| Compound | Symmetry | System | Functional | Remark | Result | measured |
|---|---|---|---|---|---|---|
| Li2AuGa | F-43m | - | GGA-PBEsol | without LO-TO splitting | highest zone-center phonon 403 cm-1 | - |
| gamma-CuI | F-43m | - | GW (G0W0@PBE) | - | theoretical smallest direct gap 2.144 eV | band gap = 3.0 eV (approximate) |
| ordered Ca0.5Sr0.5ZrO3 | P4/mmm, tetragonal | - | SevenNet-l3i5 (machine-learned potential) | - | volume 14.6 Å³/atom | - |
| ordered Ta1.5Nb1.5CN2 | Cm, monoclinic | +2% (001) biaxial strain | PET-OMat-S (machine-learned potential) | - | energy relative to the unstrained cell 14.50 meV/atom; mean in-plane stress, positive in tension 10.14 GPa | - |